Calculated properties

- BaCd2P2 in P-3m1, (11-20) surface, 4.5 Å film: HSE06@PBE electron affinity (EA) 2.68 eV
- boron arsenide in P3m1, isolated sheet, 2 layers: rev-vdW-DF2 (remark: doubtful) electron affinity (EA) 4.39 eV
- indium(III) antimonide, thin film exposing the (110) face, about 9 Å thick, with As for the outermost Sb: PBE electron affinity (EA) 4.16 eV
- zircon-type lutetium orthovanadate, (110)-oriented surface, 7.5 Å film: BLYP electron affinity (EA) 4.51 eV
- MoS2Se2W in Cm, isolated sheet, 3 layers: PBEsol electron affinity (EA) 4.10 eV
- Ge2SSe3Sn2 in Pm, isolated sheet, 1 layer: LDA (remark: doubtful) electron affinity (EA) 4.23 eV
- monoclinic ZrO2 in P21/c, (001) surface, 10.6 Å film: HSE06@PBE electron affinity (EA) 2.53 eV; vs experiment: ZrO2 (phase not stated): electron affinity = 2.4 eV
- γ-aluminium hydride, (010)-oriented surface, 7.3 Å film: revPBE+D3(BJ) (remark: doubtful: the cells may differ in a second way, such as a distortion that only some of them made, so their differences needn't come from the stated change) electron affinity (EA) 3.88 eV
- BrCl5K6 in P2/m, (110)-oriented surface, 11.8 Å film: HSE06 electron affinity (EA) 1.75 eV
- rhombohedral AlBiO3 in R3c, (11-20)-oriented surface, 10.7 Å film: PBEsol electron affinity (EA) 3.80 eV
- Ag2BrCl4Cu3 in R3m, (11-20)-oriented surface, 7.9 Å film: LDA electron affinity (EA) 4.56 eV
- ZnAlGaP2I2, sheet: LAK (remark: doubtful) electron affinity (EA) 3.27 eV
- YAlO3 in R-3c, (11-20) surface, 10.6 Å film: LDA electron affinity (EA) 2.97 eV
- BiSbSeTe2 in P21/m, isolated sheet, 1 layer: r2SCAN+rVV10 electron affinity (EA) 4.33 eV
- GaInSe2 in R3m, isolated sheet, 3 layers: SCAN (remark: doubtful) electron affinity (EA) 4.29 eV
- Al2GaIn2P5 in R3m, (11-20)-oriented surface, 4.0 Å film: PBEsol electron affinity (EA) 3.78 eV
- Mo3S4Se2 in P1, isolated sheet, 1 layer: HSE06@PBE electron affinity (EA) 3.55 eV
- AlGaPSb, thin film exposing the (11-20) face, about 8 Å thick (on the ordered crystal's own axes), with Bi for the outermost Sb: PBE+D3(BJ) electron affinity (EA) 3.69 eV
- In4GaAs5 in Imm2, (100) surface, 8.6 Å film: HSE06 electron affinity (EA) 3.90 eV
- hexagonal cadmium telluride, (11-20)-oriented surface, 11.5 Å film: LDA electron affinity (EA) 3.96 eV; vs experiment: CdTe (cubic, F-43m): electron affinity = 4.4 eV
- CdCl4Na2 in Pbam, (010)-oriented surface, 17.7 Å film: PBEsol electron affinity (EA) 3.36 eV
- BrClK2 in R-3m, (11-20)-oriented surface, 9.0 Å film: r²SCAN electron affinity (EA) 1.11 eV
- Bi2Sb2SeTe5 in C2/m, isolated sheet, 2 layers: r2SCAN+rVV10 electron affinity (EA) 4.49 eV
- θ-Al2O3 in C2/m, (001) surface, 5.5 Å film: PBEsol electron affinity (EA) 3.58 eV; vs experiment: Al2O3 (phase not stated): electron affinity = 1.92 eV
- In2SSe in Cm, isolated sheet, 2 layers: vdW-DF-cx (remark: doubtful) electron affinity (EA) 4.58 eV
- cinnabar mercuric telluride, (10-10)-oriented surface, 15.1 Å film: PBE+D3(BJ) electron affinity (EA) 4.15 eV; vs experiment: HgTe (F-43m): electron affinity = 5.5 eV
- silicon nitride, thin film exposing the (0001) face, about 7 Å thick, with P for the outermost N: PBEsol electron affinity (EA) 4.36 eV
- rubidium hexafluoroarsenate in R-3, (11-20)-oriented surface, 11.7 Å film: LAK electron affinity (EA) 4.10 eV
- zinc silicon nitride in R3m, (11-20)-oriented surface, 7.7 Å film: PBEsol+D3(BJ) electron affinity (EA) 4.31 eV
- B1 lithium bromide, (001)-oriented surface, 16.5 Å film: PBE electron affinity (EA) 1.77 eV
- Bi3SbTe6 in Cm, isolated sheet, 1 layer: PBE+D3 (remark: doubtful) electron affinity (EA) 4.34 eV
- Cd2HgS2Se in P3m1, (11-20)-oriented surface, 6.4 Å film: WC electron affinity (EA) 4.45 eV